Calculated properties

- hexagonal Rh6SrAs4 (P-6m2, hexagonal), structure optimized with r2SCAN: LAK specific Sharvin conductance, (0001) plane 0.410 ×10¹⁵ S/m², specific Sharvin conductance, (10-10) plane 0.385 ×10¹⁵ S/m², specific Sharvin conductance, (11-20) plane 0.394 ×10¹⁵ S/m², specific Sharvin conductance, (10-11) plane 0.398 ×10¹⁵ S/m²
- (2×1)-reconstructed Si(100) surface with each dimer atom capped by one Cl, O atom (in C2HF3O2; bonded to H and C) of reacted CF3COOH (inserted into a surface Si-Si bond), 0.85 nm⁻² coverage: PBEsol ΔSCF on r2SCAN+rVV10 geometries (remark: other products may be lower) O 1s binding energy (referenced to the vacuum level of the adsorbate-free surface, calibrated to one measured line) 538.65 eV
- gas-phase dissociative ionization e⁻ + ZnCl(OEt) → Zn(OEt) + Cl⁺ + 2 e⁻: ωB97M-V//ωB97X-D3(BJ) (remark: not checked against measurements) 0 K thermochemical limit for the reaction 17.50 eV
- surface of dried amorphous SiO2, with exposed Si atoms under strain and 1.4 free OH per square nanometre, O atom (bonded to C, and to Si of the surface) of intact adsorbed acetic acid, 0.69 nm⁻² coverage: r2SCAN ΔSCF on r2SCAN+rVV10 geometries (remark: not checked against measurements; one small patch, and a learned potential made the glass; the surface is metastable, as it has a lower form; at best metastable, as a reacted form is lower) chemical shift ΔE_b of the oxygen 1s binding energy relative to oxygen bonded to carbon in AcOH vapour 1.88 eV, initial-state contribution to the oxygen 1s chemical shift from oxygen bonded to carbon in AcOH vapour 2.96 eV, screening term in ΔE_B(O 1s) relative to C-bound O in AcOH(g) -1.08 eV
- hydroxylated wurtzite ZnO(0001), with 5.6 bridging OH per nm², surface O atom (bonded to 4 Zn; 2.1 Å below the surface's top heavy atom; one of 6 alike): r2SCAN+rVV10 (remark: the slab has an unscreened polarization field) smallest bonded O–Zn distance 1.93 angstrom, longest O–Zn bond length 1.98 angstrom
- amorphous In-Ga-Zn-O (In:Ga:Zn = 2:1:3), Zn atom (neighbours O at 1.89, 1.89 and 1.94 Å; nearest metal Zn at 2.94 Å; 2.18 Å from the defect) at an O vacancy (charge +1; the missing O was bonded to 1 In, 1 Ga and 1 Zn; nearest metals Ga at 2.0 Å, Zn at 2.2 Å, In at 2.3 Å, In at 2.9 Å and Zn at 3.2 Å): LAK on r2SCAN geometries (remark: not checked against measurements; a learned potential made the glass; the isotropic part lacks core polarization; this form is never the stable one in HSE06) ⁶⁷Zn isotropic hf coupling 7.9 MHz, ⁶⁷Zn hyperfine coupling A_xx (smallest-magnitude principal value) 3.7 MHz, ⁶⁷Zn HFC tensor principal value of intermediate magnitude 5.3 MHz, ⁶⁷Zn hyperfine principal value (largest in magnitude) 14.7 MHz
- Si2Cl6 adsorbed on Ir(111), with a quarter layer of O in fcc hollows (2×2), coverage 0.98 per nm², intact: r2SCAN+rVV10 (remark: not checked against measurements; at best metastable, as a reacted form is lower in r2SCAN+rVV10) electronic adsorption energy ΔE_ads, exothermic negative -0.99 eV
- gas-phase dissociation Sb(SiMe3)2⁺ → Sb(SiMe3) + SiMe3⁺: ωB97M-V//ωB97X-D3(BJ) (remark: not checked against measurements; a ground state's spin is unsure) energy of dissociation at 0 K 1.53 eV
- gas-phase ion-pair formation e⁻ + BiPh → Bi⁺ + Ph⁻ + e⁻: B2GP-PLYP-D3(BJ)//ωB97X-D3(BJ) (remark: not checked against measurements; an atom's spin-orbit lowering may be too small) 0 K thermochemical limit for the reaction 8.52 eV
- Ga2O3 (amorphous), O atom (bonded to 3 Ga; 3.19 Å from the defect) at interstitial H (charge -1; as a hydroxyl; nearest metals Ga at 2.4 Å, Ga at 2.7 Å, Ga at 3.6 Å, Ga at 3.7 Å and Ga at 3.7 Å): HSE06 on r2SCAN geometries (remark: such values missed their lab check; a learned potential made the glass; metals trap two of the electrons, and in HSE06 such forms are almost never as stable as charge +1) oxygen-17 quadrupolar coupling C_Q 5.37 MHz
- precursor complex in the gas-phase ligand metathesis of Ta(CH3)3Cl2 with AlH3 giving TaH(CH3)2Cl2 and AlH2(CH3), multiplicity = 1: ωB97X-D3(BJ) Ta-C internuclear distance for the bond broken in going from reactants to products 2.15 angstrom, Mayer bond order of the Ta–C bond broken in the reaction 1.15, Al-H internuclear distance for the bond broken in going from reactants to products 1.68 angstrom, Mayer bond order of the Al–H bond broken in the reaction 0.42, Ta–H distance (bond formed in the reaction) 1.90 angstrom, Mayer bond order (MBO) of the Ta–H bond created during the reaction 0.48
- low-density a-InGaZnO4 model with ρ = 4.75 g·cm⁻³, O atom (bonded to 1 In, 1 Ga and 1 Zn at 1.84 to 2.12 Å), no defects, quench #4: HSE06 on r2SCAN geometries (remark: such values missed their lab check; a learned potential made the glass) oxygen-17 quadrupolar coupling C_Q 4.59 MHz
- wurtzite AlN with 16.7% Ca and 16.7% Ti on the cation sublattice, zero stress, single Al32Ca8Ti8N48 SQS, monodomain state: PBEsol (remark: not checked against measurements) e33 1.61 C m⁻², e31 -0.61 C m⁻², e15 -0.31 C m⁻², e31,f piezoelectric coefficient of a substrate-clamped film -1.43 C m⁻²
- gas-phase dissociative electron attachment e⁻ + (SiMeCl2)2 → CH3SiClSiCl2CH3⁻ + Cl, parent molecule: 1,1,2,2-tetrachloro-1,2-dimethyldisilane: CCSD(T)//ωB97X-D3(BJ) (remark: not checked against measurements) 0 K thermochemical limit for the reaction 2.37 eV
- polar dissociation of an isolated SbH3 molecule to SbH2⁺ and H⁻ by electron impact: CCSD(T)//ωB97X-D3(BJ) (remark: not checked against measurements) 0 K thermochemical limit for the reaction 10.65 eV
- cubic AlP (F-43m, cubic), Al-site Fe at the (111) ISF, net charge 0 e: HSE06 on r2SCAN geometries (remark: not checked against measurements) segregation energy at the site closest to the fault plane (negative = bound) -0.002 eV, minimum segregation energy among sites near the fault, negative if attractive -0.012 eV